Calculated properties

- clean W(110), reaction Ta(NtBu)(NMe2)3 → C10H26N4Ta* + H* (by C-H scission; Ta(NtBu)(NMe2)3 = (tert-butylimido)tris(dimethylamido)tantalum) at a full inhibitor layer of aniline (bound by aniline → C6H6N* + ½ H2; 2.0 per nm²), surface cell area 1.48 nm²: rev-vdW-DF2//r2SCAN+rVV10 (remark: not checked against measurements) transition-state energy relative to the separated reactants -0.35 eV, ΔE‡ (from the adsorbed state) 0.61 eV, increase in TS energy caused by the inhibitor, relative to the uninhibited surface, each at its best site 3.03 eV, final-state energy with products adsorbed, relative to reactants at infinite separation -1.15 eV
- amorphous-phase InGaZnO4, O atom (bonded to 3 In; 2.92 Å from the defect) at interstitial H (charge +1; as a hydroxyl; nearest metals Ga at 2.5 Å, In at 2.7 Å, In at 2.8 Å, Ga at 3.1 Å and In at 3.1 Å): LAK on r2SCAN geometries (remark: such values missed their lab check; a learned potential made the glass) ¹⁷O QCC (C_Q) 5.07 MHz
- amorphous In-Ga-Zn oxide (In:Ga:Zn = 1:3:6), O atom (bonded to 1 In, 1 Ga and 2 Zn; 2.97 Å from the defect) at interstitial H (charge -1; as H on metal; nearest metals Zn at 1.7 Å, In at 1.9 Å, Zn at 2.8 Å, Zn at 2.9 Å and Zn at 3.2 Å): DFT-r2SCAN (remark: not checked against measurements; a learned potential made the glass; usually not the lowest form at this charge; without the cell's charged background, about 0.2 eV higher per unit of positive charge; with the core hole its sign may differ) O 1s binding energy shift in the initial-state approximation, relative to the O mean in the pristine film -0.25 eV, initial-state O 1s core-level shift (CLS) from the same atom's binding energy in the pristine structure -0.24 eV
- CHCCHCHCHO adsorbed on the Mo(110) surface: r2SCAN+rVV10//rev-vdW-DF2 (remark: the same calculation in rev-vdW-DF2 missed its lab check) chemisorption or physisorption energy (negative if bound) -6.79 eV, energy of formation from CH4(g), H2O(g) and H2(g) 3.34 eV
- unimolecular decomposition of GaHBr2(g) to GaBr2(g) and H(g): r2SCAN-D4//ωB97X-D3(BJ) (remark: not checked against measurements) bond dissociation energy D_0 3.06 eV
- bare (001) surface of the monoclinic polymorph of HfO2, ordered monolayer of the thiol C8H18S (R-SH → RS* + H*, R = octyl, H* on a surface anion), packing density 2.53 molecules/nm², 2 per supercell: rev-vdW-DF2 (remark: this kind of calculation missed its lab check; includes a rearrangement of the surface) d_SAM (top uncoated-surface atom to top adsorbate atom, excl. H) 5.8 Å
- first transition state in the aqueous cleavage of the Si-Si bond of Si(SiH3)2(OH)-SiH3 (a cluster model of silicon) by water (helped by NH3), 3 further explicit waters, etchant at 1 mol/L, associative path; at this point: Si-O forms and H transfer: B3LYP-D4/C-PCM r(Si–Si_leaving) 2.505 Å, magnitude of the imaginary frequency ν‡ 525 cm⁻¹, forming Si–O bond distance 1.923 Å, bond angle between the attacking and departing groups 177 deg
- dehydrated a-SiO2 surface carrying free OH groups (1.4 per nm²) alongside strained, exposed Si atoms, Hf atom (in Cl3Hf; bonded to 3 Cl, and to O of the surface) of reacted HfCl4 (split into Cl3Hf (on O) and Cl (on Si)), surface coverage 0.69 nm⁻²: r2SCAN+rVV10 (remark: one small patch, and a learned potential made the glass; the surface is metastable, as it has a lower form; other products may be lower) Hf-Cl bond length (min) 2.31 Å, largest bond length d(Hf–Cl) 2.32 Å, adsorbate–surface Hf–O bond length 1.90 Å, height along the surface normal, measured from the adsorbate-free slab's topmost heavy atom 0.9 Å
- gas-phase dissociative ionization e⁻ + IrCp(PMe3) → Ir(PMe3) + Cp⁺ + 2 e⁻: r2SCAN-D4//ωB97X-D3(BJ) (remark: not checked against measurements) thermodynamic threshold (T = 0 K) 11.35 eV
- C2H4 adsorbed on the Ir(111) surface: optB88-vdW//rev-vdW-DF2 (remark: the same calculation in rev-vdW-DF2 missed its lab check on binding energies) adsorption free energy in the harmonic approximation at 200 °C and 10 Pa -0.10 eV, adsorption free energy in the harmonic approximation at 300 °C and 10 Pa 0.15 eV, adsorption free energy in the harmonic approximation at 400 °C and 10 Pa 0.40 eV
- Ta2Si in I4/mcm, jump of one matrix tantalum atom into an adjacent vacant tantalum site, jump vector (0.33, -0.33, 0) in fractional coordinates, jump length 2.85 Å: RPBE + a wind-force scattering model (remark: the same calculation in r2SCAN missed its lab check; its sign is often wrong in transition metals) electromigration wind-force coefficient K, Z*_wind × ρ, with j parallel to the jump vector (negative = force in the direction of electron flow) 236 μΩ·cm
- a free-standing (111) film of 2 cation layers cut from polar orthorhombic (Pca21) Hf0.5Zr0.5O2, polar axis c, Hf and Zr in alternate planes, with 4 H2O taken up on each face per 45 Å² cell: r2SCAN+rVV10 (remark: this method missed its lab check; includes the effect of the field from its faces' net charge) reaction energy per H2O taken up by the bare film (negative if exothermic) -1.276 eV
- the gas-phase dissociative ionization e⁻ + RuMeF → RuF + CH3⁺ + 2 e⁻: PBE0-D3(BJ)//ωB97X-D3(BJ) (remark: not checked against measurements) thermodynamic threshold (T = 0 K) 12.52 eV
- Si-I, C_i-Sn_Si, charge 0, Cs symmetry, local vibrational mode: the highest of 3: DFT-r2SCAN harmonic vibrational frequency shift on substituting ¹³C for the defect's ¹²C -33.9 cm⁻¹
- gas-phase dissociative electron attachment e⁻ + Ti(CF3)(OMe)3 → Ti(OMe)3⁻ + CF3: PBE0-D3(BJ)//ωB97X-D3(BJ) (remark: not checked against measurements) thermodynamic threshold (T = 0 K) 2.56 eV
- cubic Y2O3 in Ia-3, W on Y's site, on the 8a site with 6 O neighbours at a mean 2.28 Å: DFT-r2SCAN (remark: the spin is unsure) number of unpaired electrons in the +3 charge state 0.0, number of unpaired electrons in the +2 charge state 1, number of unpaired electrons in the +1 charge state 2, number of unpaired electrons in the 0 charge state 3, number of unpaired electrons in the -1 charge state 2, W site-projected magnetic moment inside the PAW augmentation sphere, defect charge +2 0.82 Bohr magnetons
- CuAl in C2/m, W_Al, crystallographic position 2d, occupied by Al in the ideal crystal, for the cell choice having β = 125°: DFT-r2SCAN (remark: not checked against measurements) formation energy relative to the most stable W site in the extreme Cu-rich limit, where a native defect has zero formation energy 1.16 eV, formation energy relative to the most stable W site in the extreme Al-rich limit, where a native defect has zero formation energy 2.06 eV, formation energy relative to the most stable W site, at the midpoint of the chemical potential range 1.61 eV
- adsorbed AlH(Me-amd) on nickel (111), Me-amd: N,N'-dimethylacetamidinate: rev-vdW-DF2 (remark: some starts fell apart, so it may be short-lived) length of the C–C bond in the adsorbed state 1.51 Å, Al–H bond distance in the adsorbate 1.59 Å
- (Zn, Si) co-doped layered hexagonal GaN with 4.17% Zn and 4.17% Si on the cation sites, layers held flat, σ = 0, single SQS configuration, Ga44Zn2Si2N48: r2SCAN+rVV10 average effective coordination number of Ga 3.5, mean Ga bond length 1.936 Å, average effective coordination number of Zn 3.3, mean Zn bond length 1.978 Å, average effective coordination number of Si 4.0, mean Si bond length 1.822 Å
- gaseous GaFCl2⁻, doublet, anion of: dichlorofluorogallium: ωB97X-D3(BJ) d(Ga–F) 1.816 Å, center-to-ligand Ga-Cl separation 2.259 Å, Cl–Ga–Cl interatomic angle 108 deg, min ∠Cl-Ga-F 106 deg, max. bond angle Cl-Ga-F 107 deg
- GaAl7N8 in Cm, interstitial Ni, an ordered alloy, with the pure elements as reservoirs: DFT-HSE06 (remark: a lower state may be missing; a hybrid suits this metal reservoir poorly; not checked against measurements) formation energy with the Fermi level at midgap 4.47 eV, stable charge state q at midgap E_F 1 e, formation energy (charge +2, Fermi level at VBM) 0.03 eV, formation energy (charge +1, Fermi level at VBM) 1.85 eV, formation energy (charge 0, Fermi level at VBM) 4.75 eV, formation energy (charge -2, Fermi level at VBM) 14.88 eV
- 3C-SiC in F-43m, Se on C's site, charge +1, 1 unpaired electron: DFT-r2SCAN (remark: sensitive to a small gap between the defect's levels) on-site IFC of Se (isotropic) 21.5 eV/Å²
- reaction Ru(CH2CHCH2)2(cod)(g) + 6 HCHO(g) → Ru(s) + 7 C2H2(g) + 6 CO(g) + 10 H2(g), cod: 1,5-cyclooctadiene: ωB97M-V with measured sublimation enthalpies (remark: this method missed its lab check) ΔH_r at 298 K 14.75 eV
- gaseous Zr(NH2)2⁺, doublet, cation of: diamidozirconium: ωB97X-D3(BJ) ZPE correction 1.335 eV, lowest normal-mode frequency (harmonic) 134 cm⁻¹, largest harmonic wavenumber 3605 cm⁻¹
- reaction Ti(N(CH3)2)* → Ti(CH3NCH2)* + H* on N/Ti-terminated TiN(100): RPBE//rev-vdW-DF2 (remark: this method puts whole depositions too far uphill) ΔE_rxn (species adsorbed separately) 0.62 eV
- Zr3Rh5 in Cmcm, structure optimized with r2SCAN, axes chosen so that a > c > b: DFT-HSE06 product of bulk resistivity and electron mean free path for current along a, with constant mean free path 24.3 ×10⁻¹⁶ Ω m², ρ₀λ product along b (constant mean free path approximation) 27.5 ×10⁻¹⁶ Ω m², (ρ₀λ)_c, constant mean free path 28.6 ×10⁻¹⁶ Ω m², ρ_0λ from the directionally averaged conductivity in the constant-mean-free-path approximation 26.7 ×10⁻¹⁶ Ω m²
- non-crystalline In–Ga–Zn oxide with [In]:[Ga]:[Zn] = 5:1:6, O atom (bonded to 1 In, 1 Ga and 1 Zn; 2.87 Å from the defect) at an O vacancy holding one H (charge -1; as H on metal; the missing O was bonded to 1 In, 1 Ga and 1 Zn; nearest metals Ga at 1.8 Å, Zn at 2.1 Å, In at 2.7 Å, In at 3.0 Å and Zn at 3.0 Å): LAK on r2SCAN geometries (remark: such values missed their lab check; a learned potential made the glass; it may ionize in a larger cell; metals trap two of the electrons, and in HSE06 such forms are almost never as stable as charge +1; includes a lasting rearrangement of the glass; the sign means little, as η is near 1) ¹⁷O QCC (C_Q) -4.01 MHz
- Ge(C4H4O6)(OH)3(H2O)⁻ (aq), distorted octahedral, singlet, ligand bound by 1 alcohol O and 1 carboxyl O, protonated at alcohol O and carboxyl O; ligand, in any protonation state: L-tartrate: ωB97M-V/SMD//B3LYP-D4 with no outer waters intrinsic atomic orbital partial charge on germanium 1.68 e, intrinsic atomic orbital charge on the L-tartrate ligand -1.31 e, IAO group charge averaged over the hydroxide ligands -0.49 e, OH2 ligand group charge from intrinsic atomic orbital analysis 0.12 e, most positive IAO partial charge among the hydrogen atoms 0.423 e
- polar orthorhombic (Pca21) ZrO2 with La on 6.25% of the cation sites and compensating vacancies on 1.56% of the O sites, (111) film at -3% biaxial strain, one quasi-random Zr30La2O63 cell: r2SCAN+rVV10 crystal volume per cation-sublattice site 33.66 Å^3, mean anion polar displacement (fluorite reference) 0.263 Å, σ_in-plane, mean (+ tensile, − compressive) -11.0 GPa
- gaseous (SiH3)2O, name: disiloxane: PBE0-D3(BJ)//ωB97X-D3(BJ) (remark: not checked against measurements) first vertical ionization energy 10.77 eV, IE_ad 10.38 eV
- amorphous In-Ga-Zn oxide (In:Ga:Zn = 4:1:1), 12 Ga atoms, defect-free, quenched sample 1: HSE06 on r2SCAN geometries (remark: such values missed their lab check; a learned potential made the glass) average absolute nuclear quadrupole coupling constant C_Q of ⁷¹Ga across all sites 18.1 MHz, magnitude of the ⁷¹Ga quadrupole coupling constant C_Q averaged over the 6 atoms with 4 O nearest neighbors 18.3 MHz, magnitude of the ⁷¹Ga quadrupole coupling constant C_Q averaged over the 6 atoms with 5 O nearest neighbors 17.9 MHz
- surface-fluorinated β-Ga2O3(010), 11.6 F nm⁻², ligand transfer F* + SiCl4 → Cl* + SiFCl3, which hands Cl to a top Ga atom (originally bonded to 3 F and 2 O; already with 2 Cl in place of as many F), 1.37 nm² supercell: RPBE//r2SCAN+rVV10 (remark: not checked against measurements; the surface is metastable, as it has a lower form) ΔE_ads before reaction (negative if bound) 0.66 eV